Calculated properties

Formula; Space group; Case; Method; Remark; Result
gaseous Fe(OH); -; name: hydroxoiron; r2SCAN-D4//ωB97X-D3(BJ); "the quartet is spin-contaminated, so the true gap may differ much; a ground state's spin is unsure"; E_elec(S = 3/2) − E_elec(S = 5/2) 0.20 eV
GaAs (space group F-43m) doped with 3.4×10²⁰ cm⁻³ Sn occupying 1.56% of the Ga sublattice; -; regularly spaced neutral dopants, constrained to the pristine r2SCAN cell, no SO coupling; LAK on r2SCAN geometries; not checked against measurements; "band velocity renormalization v/v_undoped at the Fermi surface (corrected for Brillouin-zone folding) 0.98; unfolded spectral weight at the Fermi wave vector kF 98 %; Sn band character at EF 9.0 %; replaced-atom character of the undoped band at the Fermi surface 0.9 %"
NiSi; Pnma; free-standing 0.84 nm thick (001) film, 12 atomic layers, both faces Si-terminated and cut 0.59 Å above the next Ni layer, with 5.9 N atoms/nm² adsorbed in an ordered layer on the top face, 300 K, current along [100]; PBEsol on rescaled r2SCAN geometries; "not checked against measurements; for the clean film: a slightly lower magnetic state may exist"; ballistic conductance relative to the clean film along the same crystal direction 0.872
H loss from cyclo[C(CHCH3)CHCHCHCHCH]* to the surface, giving cyclo[C(CHCH2)CHCHCHCHCH]* + H*, on Mo(111); -; -; RPBE//rev-vdW-DF2; -; activation barrier relative to the adsorbed reactant 0.44 eV
zinc-blende GeSi; -; Ag substituting for Si; r2SCAN meta-GGA; this charge state isn't settled; "d_min(Ag–Ge), q = +1 2.47 angstrom; off-center displacement of Ag (charge state +1) 0.08 angstrom"
hydroxylated monoclinic ZrO2(-111), with 4.5 bridging OH per nm²; -; "reaction O-Zr(C5H5)(NMe2)2* + H2O → O-Zr(C5H5)(NMe2)(OH)* + HNMe2 (co-reactant's ligand exchange; following O-H* + ZrCp(NMe2)3 → O-Zr(C5H5)(NMe2)2* + HNMe2; the grafted Zr is bonded to two O of the surface), 1.33 nm² cell"; r2SCAN+rVV10; -; r(Zr-O), bond formed, in the product geometry 2.13 angstrom
gaseous In(OSiH3); -; name: (siloxo)indium; ωB97X-D3(BJ); -; "Hirshfeld charge on In 0.43 e; Hirshfeld charge on the siloxo ligand -0.43 e"
reaction RuO4* → RuO3* + O* on Al-terminated RuAl(100) precovered with 2.8 CH3CH(CH2)CH3 per nm²; -; 1.07 nm² of surface per periodic cell; harmonic transition-state theory on optB88-vdW//rev-vdW-DF2; "the same calculation in rev-vdW-DF2 missed its lab check on clean surfaces' barriers; the barrier may be too high, as the path starts above the reactants' lowest state; no saddle, and the path may rise further; may be too fast, as any rise to the separated fragments isn't counted"; log10 of the reactive uptake coefficient at 300 °C, excluding site blocking by the layer 0.0
isolated neutral Mg–Co diatomic system; -; lowest electronic state found, classical scattering, repulsive part of the potential, vs. center-of-mass energy; scalar-relativistic PBE0; not checked against measurements; "momentum transfer cross-section σmt at a collision energy of 100 eV 2.78 Å²; momentum transfer cross-section σmt at a collision energy of 300 eV 1.63 Å²; momentum transfer cross-section σmt at a collision energy of 1000 eV 0.763 Å²; momentum transfer cross-section σmt at a collision energy of 3000 eV 0.351 Å²"
reaction Ru(EtCp)(dmpd)* + H* → Ru(dmpd)* + EtCpH* on Ru(0001) precovered with 5.0 H per nm²; -; 1.59 nm² cell, EtCpH: 1-ethylcyclopentadiene, dmpd: 2,4-dimethylpentadienyl; harmonic transition-state theory on rev-vdW-DF2; "this method missed its lab check on clean surfaces' barriers; the search may have missed a lower arrangement of the layer; the path may rise further; only an estimate, as no saddle converged; may be too fast, as any rise to the separated fragments isn't counted"; "200 °C forward rate constant per site at unit coverages, log10(k/s⁻¹) 0.6; 300 °C forward rate constant per site at unit coverages, log10(k/s⁻¹) 2.8; 400 °C forward rate constant per site at unit coverages, log10(k/s⁻¹) 4.3"
alpha-quartz silicon dioxide; P3_221; complex formed by C substituting for O and C substituting for O, charge 0, atom: Si with 3 O at 1.60 to 1.63 Å and 1 C at 1.86 Å, 1.9 Å from the defect; PBEsol ΔSCF on r2SCAN geometries; "such values missed their lab check; the frozen core may make Si's shifts 10 to 20% too large"; EB(Si 2p) − EB(Si 2p, perfect crystal) -0.80 eV
cluster of 6 Mo atoms on the bare (010) surface of α-MoO3; -; most stable structure located, not reacted with the substrate; r2SCAN+rVV10; "this method missed its lab check; an atom lies within the surface; a larger cell may hold a lower, longer shape"; "island binding energy per atom with respect to well-separated adatoms (> 0 if bound) 0.03 eV; energy required to detach a single atom from the cluster onto the bare surface as an isolated adatom -0.39 eV; formation energy per atom relative to the bulk metal 1.14 eV; binding energy per atom relative to free atoms (positive = bound) 4.85 eV; reaction energy for dissociation into adsorbed fragments of 4 and 2 atoms -1.15 eV; reaction energy for dissociation into adsorbed fragments of 3 and 3 atoms -1.44 eV"
a-InGaZnO4 containing one V_O; -; sample mean, EF at the conduction-band edge, referenced to ½O2; HISS; "a learned potential made the glass; not checked against measurements"; "lowest defect formation energy over all sites, charge state +2 3.02 eV; lowest defect formation energy over all sites, charge state 0 2.82 eV"
isolated neutral Li–Kr diatomic system; -; state: lowest found, energy reference: free atoms; scalar-relativistic ωB97M-V; not checked against measurements; "interaction potential at an internuclear distance of 1.4 Å 8.094 eV; interaction potential at an internuclear distance of 1.5 Å 5.574 eV; interaction potential at an internuclear distance of 1.6 Å 3.840 eV; interaction potential at an internuclear distance of 1.8 Å 1.848 eV; interaction potential at an internuclear distance of 2 Å 0.935 eV; interaction potential at an internuclear distance of 2.2 Å 0.518 eV"
uncovered (111) face of copper; -; O atom (bonded to C, and to Cu of the surface) of intact adsorbed benzaldehyde, surface coverage 1.14 nm⁻²; RPBE ΔSCF on r2SCAN+rVV10 geometries; not checked against measurements; core-level O 1s binding-energy shift (relative to O bonded to C in gaseous benzaldehyde, after adding the adsorbate-free surface's work function) -2.40 eV
rearranged hydroxyl-terminated (OH) hexagonal La2O3(0001) slab in which Cl atoms replace 10.0 OH groups per nm²; -; simulation cell with a 1.20 nm² cross-section parallel to the surface; r2SCAN+rVV10; a rebuilt layer, which a real surface needn't reach; "highest occupied energy level in the top half of the slab with respect to vacuum -7.12 eV; LUMO energy of the top half of the slab with respect to the vacuum level -2.59 eV"
SrTiO3 (perovskite, 4 f.u. cell, 1 Ga in place of Ti, 1 F in place of O); -; stress-free Pm cell, most stable ordering found, pseudocubic frame with a ≤ b ≤ c, single-domain state at 0 K, strain held fixed; r2SCAN+rVV10 with PBEsol's Born charges and ε∞; "this method missed its lab check; the cell is polar, so this may be a frozen ferroelectric's response; omits the quantum motion that keeps real SrTiO3 non-polar"; "avg. static dielectric constant κ 75.7; static k-value in the a direction 81.4; static dielectric constant along b 71.4; static permittivity parallel to the c axis 74.4"
the reaction C2* → 2 C* on Mo/N-terminated β-Mo2N(001); -; -; harmonic transition-state theory on optB88-vdW//rev-vdW-DF2; "the same calculation in rev-vdW-DF2 missed its lab check on barriers; the saddle has no imaginary mode on a rigid slab; a lower path, on which other bonds change too, may exist"; "base-10 logarithm of the forward reaction rate constant in s⁻¹ at 200 °C -7.4; base-10 logarithm of the forward reaction rate constant in s⁻¹ at 300 °C -3.9; base-10 logarithm of the forward reaction rate constant in s⁻¹ at 400 °C -1.4; base-10 logarithm of the per-site reverse rate constant in s⁻¹ at 300 °C and unit coverages -16.5"
oxygen vacancy in amorphous Ga–Zn–O (Ga:Zn = 1:1); -; sample #2 (162 atoms), Fermi level at the CBM, relative to ½O2; r2SCAN meta-GGA; "a learned potential made the glass; not checked against measurements"; "lowest defect formation energy over all sites, charge state +2 2.40 eV; lowest defect formation energy over all sites, charge state 0 3.12 eV"
CO on 1 ML Cl-capped Si(111) (one Cl atop each top Si); -; associative (non-dissociative) adsorption at 0.87 nm⁻²; r2SCAN+rVV10; -; "sum of the net atomic Bader charges over the adsorbate 0.00 e; vacuum level shift ΔE_vac due to adsorption 0.00 eV"
AlCl3 adsorbed on a free monolayer of h-BN; -; coverage 0.74 per nm², intact; HSE06-D3//r2SCAN+rVV10; "not checked against measurements; counts from the monomer, though the vapour can be largely dimers"; energy of adsorption, negative when adsorption is favorable -0.87 eV
the aqueous conversion of [SnCl(OH)(H2O)2] (seesaw, singlet) to [SnCl(OH)(H2O)] (trigonal pyramidal, singlet); -; balanced by liquid water; ωB97M-V/SMD//B3LYP-D4 with 12 explicit outer waters and a learned potential's vibrations; "not checked against measurements; unsure by about 10 kJ/mol"; ΔG° at 25 °C 2.0 kJ/mol
O-site N dopant in a-Ga2O3; -; on a threefold-coordinated O site with Ga neighbors at 1.83, 1.90 and 1.93 Å in the pristine host; HSE06 (relaxed in HSE06); "a learned potential made the glass; not checked against measurements, and a related check on crystals missed; one site in one model"; "(1+/0) CTL below the CBM 1.75 eV; (0/1-) CTL below the CBM 1.41 eV; (1+/1-) CTL above the VBM 1.87 eV; (1+/0) CTL above the VBM 1.70 eV; (0/1-) CTL above the VBM 2.04 eV"
gas-phase reaction SiMe3Cl + HF → SiMe3F + HCl; -; -; ωB97M(2)//PBE0-D3(BJ); "not checked against measurements; the barrier from the reactants' complex may be much higher"; ΔH‡ (298 K), one step, relative to separated reactants 114.5 kJ/mol